| formula | space group | functional | result |
|---|---|---|---|
| Pd2PtSb4 | C2/m, #12 | DFT (r2SCAN) | bulk elastic modulus 99 GPa |
| CrMnFe6 | R-3m, #166 | DFT (r2SCAN) | width of the photon-energy range with hyperbolic dispersion 0.00 eV; average imaginary part of the interband relative permittivity (800–2500 nm) 50 |
| Zr5Al2Sn | I4/mcm | DFT (r2SCAN) | cell volume per atom 21.5 Å3/atom |
| Sc4PtZn2Ga | R-3m, #166 | DFT (r2SCAN) | cell volume per atom 18.2 Å3/atom |
| LaAuTe | P4/nmm, #129 | r2SCAN+rVV10 | Re(ε) at 633 nm 11; optical dielectric constant (imaginary part, 633 nm) 13 |
| Au4ZnIn | P21/m | DFT (r2SCAN) | avg. Bader vol. (Au) 20.0 Å³; avg. Bader vol. (Zn) 11.8 Å³; avg. Bader vol. (In) 16.1 Å³ |
| SrSb3Se6 | P21/m | r2SCAN+rVV10 | d_NN(Sb–Se) 2.63 Å; d_NN(Sr–Se) 3.12 Å |
| Ba2MgS3 | Pnma, #62 | r2SCAN+rVV10 | CBM effective mass 0.50 m_0 |
| La2Te | Cmcm, #63 | r2SCAN+rVV10 | avg. Bader vol. (La) 30.3 Å³; avg. Bader vol. (Te) 38.9 Å³ |
| sodium superoxide | Pbca, #61 | DFT (r2SCAN) | bulk elastic modulus 37 GPa |
| NiRhNbO6 | P42nm, #102 | r2SCAN+U | avg. Bader vol. (Ni) 8.4 Å³; avg. Bader vol. (Rh) 10.2 Å³; avg. Bader vol. (Nb) 8.9 Å³; avg. Bader vol. (O) 11.6 Å³ |
| SrZnSb2 | Pnma, #62 | r2SCAN+rVV10 | lightness in the CIE L*a*b* color space 67; CIE 1976 a* coordinate 8; CIELAB yellow-blue coordinate b* -12; C* (CIELAB color) 14 |
| Ba3Mg7Au4 | C2/m, #12 | DFT (r2SCAN) | average Bader charge of Ba 1.13 e; average Bader charge of Mg 1.06 e; average Bader charge of Au -2.71 e |
| Na5AgF6 | C2/m | DFT (r2SCAN) | cell volume per atom 12.7 Å3/atom |
| Na3TiP3O9N | P1, #1 | r2SCAN+U shifted to the HSE06 gap | E_onset (direct absorption, α = 1/μm) 3.21 eV; calculated absorption onset energy minus bandgap 0.11 eV; E_onset (direct absorption, α = 10/μm) 6.24 eV; α at 589 nm (direct transitions only) 0.00 per μm; ideal solar cell efficiency η (thickness L = 0.5 μm, direct absorption) 1.0 % |
| cerium fluorocarbonate | P-62c, #190 | r2SCAN+U | d_NN(C–O) 1.28 Å; d_NN(Ce–F) 2.40 Å |
| Ti4Fe7Ge6 | Im-3m, #229 | DFT (r2SCAN) | Ge quadrupolar coupling constant C_Q (absolute value) 13.6 MHz; highest-frequency Ge NQR line 2.13 MHz |
| Mg14NiCrO16 | P4/mmm, #123 | r2SCAN+U | magnetic moment 0.17 μB/atom |
| C22H20F4I2N4O2 | P-1, #2 | r2SCAN+rVV10 | elastic tensor component C11 31.7 GPa; elastic tensor component C12 15.1 GPa; elastic tensor component C13 9.0 GPa; elastic tensor component C22 16.5 GPa; elastic tensor component C23 8.0 GPa; elastic tensor component C33 19.6 GPa |
| antiperovskite Mn3SnN | Pm-3m, #221 | DFT (r2SCAN) | calculated E_gap 0.00 eV |
| Pt2SnSe3 | P-3m1 | DFT (r2SCAN) | Re(ε) at 633 nm 2.1; optical dielectric constant (imaginary part, 633 nm) 17 |
| Li6UTi2N6 | P-31m, #162 | DFT (r2SCAN) | avg. Bader vol. (Li) 2.9 Å³; avg. Bader vol. (U) 15.2 Å³; avg. Bader vol. (Ti) 8.3 Å³; avg. Bader vol. (N) 16.0 Å³ |
| C5H10ClN3 | P21/c, #14 | r2SCAN+rVV10 | bulk elastic modulus 16 GPa |
| AuSeO3 | P-1 | r2SCAN+rVV10 | elastic tensor component C11 70.1 GPa; elastic tensor component C12 14.6 GPa; elastic tensor component C13 18.2 GPa; elastic tensor component C22 30.9 GPa; elastic tensor component C23 15.4 GPa; elastic tensor component C33 41.7 GPa |